DFT results

| formula | theory | remark | 0 K thermochemical threshold energy [eV] |
|---|---|---|---|
| gas-phase dissociative electron attachment e⁻ + RhCp(C2H4)(CO) → RhCp(CO)⁻ + C2H4 | ωB97M-V//ωB97X-D3(BJ) | not checked against measurements | 0.44 |
| SiH3⁻ + B(SiH3)2 fragmentation channel in DEA to gaseous B(SiH3)3 | PBE0-D3(BJ)//ωB97X-D3(BJ) | not checked against measurements | 2.09 |